{"compound": "Hf2S3Te", "space_group": "P3m1", "system": "keeping the Mo2S3Te lattice", "method": "rVV10", "calculated band gap [eV]": 0.00}
{"compound": "Ag", "space_group": "Fm-3m", "system": "+2% uniaxial deformation along [001], cell otherwise fixed", "method": "r2SCAN", "density of states within about 0.2 eV of the Fermi level [states/eV per atom]": 0.265, "mean Fermi velocity [10⁵ m/s]": 14.55}
{"compound": "zirconium tin sulfide (ZrSnS4)", "system": "sheet, biaxially strained in plane by -0.5%", "method": "PBEsol", "ionization potential [eV]": 6.54}
{"compound": "GeZr3O8", "space_group": "Pmmm", "method": "PBEsol", "energy of formation [eV per atom]": -2.83}
{"compound": "yttrium platinum silicide (YPt2Si2)", "space_group": "P4/nmm", "method": "PBEsol", "density [g/cm³]": 10.53, "mean distance to the nearest neighbour [Å]": 2.552, "lattice constant a [Å]": 4.146, "lattice constant c [Å]": 9.824, "mean distance from the Y site to its 18 nearest neighbours [Å]": 3.248}
{"compound": "CrPd3 intermetallic", "space_group": "R-3m", "method": "PET-OMat-S (machine-learned potential)", "remark": "not the ground state", "volume [Å³ per atom]": 14.6}
{"compound": "In6Ga6TeS2Se9", "space_group": "P31m", "system": "+3.6% isotropic strain within the (0001) plane", "method": "PBE+D3(BJ)", "lattice constant a [Å]": 6.966, "lattice constant c [Å]": 16.16, "density [g/cm³]": 4.915, "mean distance to the nearest neighbour [Å]": 2.585, "shortest distance from In to its first shell of neighbours [Å]": 2.545, "longest distance from In to its first shell of neighbours [Å]": 2.825}
{"compound": "hafnium titanium nitride (HfTiN2)", "space_group": "P4/mmm", "system": "at 6 gigapascals", "method": "PBEsol", "density of states within about 0.2 eV of the Fermi level [states/eV per atom]": 0.382, "mean Fermi velocity [10⁵ m/s]": 7.804}